{"compound": "amorphous Si2N2O with surface densities of 1.7 NH2, 3.4 OH and 3.4 NH per nm²", "system": "intact adsorbed butanal, areal coverage of 0.85 per square nanometer", "method": "r2SCAN on r2SCAN+rVV10 geometries", "remark": "one small patch, and a learned potential made the glass; the surface is metastable, as it has a lower form", "shift of the vacuum level by the adsorbate (relative to the adsorbate-free surface) [eV]": -0.31}
{"compound": "alpha-aluminium oxide", "space_group": "No. 167", "system": "As(Al) defect, spin-polarized, total moment 1 μB at charge state -3 and 0 μB at charge state -4, not the lowest-energy structure but a metastable one at charge state -3", "method": "HISS", "remark": "one charge is never the lowest (negative U); an unsure charge correction; such values missed their lab check", "vertical emission energy if radiative (electron capture at charge -3) [eV]": 0.12, "vertical photoionization energy (electron release from charge -4) [eV]": 3.83, "vertical emission energy if radiative (hole capture at charge -4) [eV]": 5.61, "vertical photoionization energy (hole release from charge -3) [eV]": 9.33}